Computed values

compound & symmetry & functional & bulk modulus [GPa] \\
\hline
InAl3P2Bi2 & Amm2 & PET-OMat-S (machine-learned potential) & 50 \\
MgSbSeSI & C2/m & PET-OMat-S (machine-learned potential) & 27 \\
TaPt2Se4Te2 & C2/m & rVV10 & 38 \\
SrAg2GaGe & Imm2 & DFT-PBEsol & 67 \\
Nb3Co & Fm-3m & optB88-vdW & 187 \\
Sr3CaAu2Sb2 & P-4m2 & PET-OMAD-S (machine-learned potential) & 43 \\
Cd2HgS2Te & Imm2 & PET-OMAD-S (machine-learned potential) & 52 \\
Ru5Pt3 & P-6m2 & DFT-PBEsol & 317 \\
Mg4La5Y3 & I4/mmm & DFT-PBEsol & 36 \\
HfZr2SSe5 & Cm & rVV10 & 36 \\
VPd2Zn & Fmmm & DFT-r2SCAN & 156 \\
ZnAlCl4 & P-1 & HSE06+D3(BJ) & 10 \\
HfSn3S6Te2 & P3m1 & rVV10 & 35 \\
Cs2SrCdCl6 & Fm-3m & PET-OMAD-S (machine-learned potential) & 28 \\
TaMo2N3 & Amm2 & PET-OMAD-S (machine-learned potential) & 328 \\
Hf2Ti2O & P-3m1 & DFT-PBEsol & 141 \\
In2Ga6Se7S & P3m1 & HSE06+D3(BJ) & 36 \\
Au2Ga2Te3Se & C2 & DFT-PBEsol & 57 \\
Sn5Ge4Si3 & P3m1 & PET-OMat-S (machine-learned potential) & 48 \\
InAlBi2 & I-42d & DFT-PBEsol & 39 \\
TaWMoRh & P4mm & DFT-PBEsol & 272 \\
HfPtSi & Pnma & PET-OMAD-S (machine-learned potential) & 187 \\
PtSnSe & Pca21 & DFT-PBEsol & 123 \\
GaSeI & P2_1/m & SevenNet-0+D3(BJ) (machine-learned potential) & 15 \\